Crystal, Space group, Method, Remark, Result
monoclinic lithium chromium titanium oxide (Li4Cr5Ti3O16), "Cm, no. 8", Boltzmann equation in r2SCAN+U, without scattering by spins, ratio of the best direction's lattice thermal conductivity to the worst's at 300 K by the Boltzmann equation in r2SCAN+U 1.15; lattice thermal conductivity in its worst direction at 300 K by the Boltzmann equation in r2SCAN+U 4.44 W/(m K); mean lattice thermal conductivity in r2SCAN+U at 300 K 4.81 W/(m K)
trigonal MnZnTeO6, "P-31c, no. 163", Boltzmann equation in r2SCAN+U, without scattering by spins, ratio of the best direction's lattice thermal conductivity to the worst's at 300 K by the Boltzmann equation in r2SCAN+U 2.04; lattice thermal conductivity in its worst direction at 300 K by the Boltzmann equation in r2SCAN+U 4.94 W/(m K); mean lattice thermal conductivity in r2SCAN+U at 300 K 8.35 W/(m K)
tetragonal cupric chromite, "I41/amd, no. 141", Boltzmann equation in r2SCAN+U, without scattering by spins, ratio of the best direction's lattice thermal conductivity to the worst's at 300 K by the Boltzmann equation in r2SCAN+U 1.13; lattice thermal conductivity in its worst direction at 300 K by the Boltzmann equation in r2SCAN+U 6.04 W/(m K); mean lattice thermal conductivity at 300 K by the Boltzmann equation in r2SCAN+U 6.56 W/(m K)
triclinic hafnium molybdenum oxide (Hf2MoO6), "P-1, no. 2", Boltzmann equation in r2SCAN+U, without scattering by spins, ratio of the best direction's lattice thermal conductivity to the worst's at 300 K by the Boltzmann equation in r2SCAN+U 1.67; lattice thermal conductivity in its worst direction at 300 K by the Boltzmann equation in r2SCAN+U 15.02 W/(m K); mean lattice thermal conductivity in r2SCAN+U at 300 K 19.4 W/(m K)
orthorhombic tin vanadium oxide (SnVO4), "Cmmm, no. 65", Boltzmann equation in r2SCAN+U, without scattering by spins, ratio of the best direction's lattice thermal conductivity to the worst's at 300 K by the Boltzmann equation in r2SCAN+U 1.72; lattice thermal conductivity in its worst direction at 300 K by the Boltzmann equation in r2SCAN+U 16.48 W/(m K); mean lattice thermal conductivity at 300 K by the Boltzmann equation in r2SCAN+U 22.42 W/(m K); mean lattice thermal conductivity in r2SCAN+U at 300 K in grains of 20 nm 9.22 W/(m K)
rhombohedral NiMn2V3P6O24, "R3, no. 146", Boltzmann equation in r2SCAN+U, without scattering by spins, ratio of the best direction's lattice thermal conductivity to the worst's at 300 K by the Boltzmann equation in r2SCAN+U 1.03; lattice thermal conductivity in its worst direction at 300 K by the Boltzmann equation in r2SCAN+U 2.51 W/(m K); mean lattice thermal conductivity in r2SCAN+U at 300 K 2.55 W/(m K)
monoclinic barium vanadium oxide (BaV3O8), "P21/m, no. 11", Boltzmann equation in r2SCAN+U, without scattering by spins, ratio of the best direction's lattice thermal conductivity to the worst's at 300 K by the Boltzmann equation in r2SCAN+U 2.28; lattice thermal conductivity in its worst direction at 300 K by the Boltzmann equation in r2SCAN+U 0.88 W/(m K); mean lattice thermal conductivity at 300 K by the Boltzmann equation in r2SCAN+U 1.39 W/(m K); mean lattice thermal conductivity in r2SCAN+U at 300 K in grains of 50 nm 1.3 W/(m K)
calcite-type vanadium(III) borate, -, Boltzmann equation in r2SCAN+U, without scattering by spins, ratio of the best direction's lattice thermal conductivity to the worst's at 300 K by the Boltzmann equation in r2SCAN+U 1.04; lattice thermal conductivity in its worst direction at 300 K by the Boltzmann equation in r2SCAN+U 31.18 W/(m K); mean lattice thermal conductivity in r2SCAN+U at 300 K 32.1 W/(m K)